DFT results

[r2SCAN+rVV10] KLaO₆Sn₂ (P4/mmm), biaxial ε_∥ = +1%, (110) plane (remark: doubtful): direction-averaged hole mass m_h (harmonic mean) = 1.757 mₑ
[GGA-PBE] ordered Y₂Hf₀.₅Zr₀.₅O₅ (Amm2), biaxial ε_∥ = +1.5%, (100) plane: direction-averaged hole mass m_h (harmonic mean) = 1.720 mₑ, E(ε) − E(0) = 5.849 meV/atom, mean in-plane stress σ_∥ (positive = tensile) = 4.089 GPa
[DFT-LDA] ordered GaTe₀.₂₅Se₀.₇₅ (P3m1), [1-100]–[0001] shear strain: +0.75% (remark: doubtful: the gap is so narrow that the bands may be inverted): direction-averaged hole mass m_h (harmonic mean) = 0.101 mₑ
[GFN1-xTB (tight binding)] gamma-copper monobromide: direction-averaged hole mass m_h (harmonic mean) = 2.054 mₑ; vs expt.: hole mass 1.4 m_e (from emission band temperature shift, exciton-electron collision emission)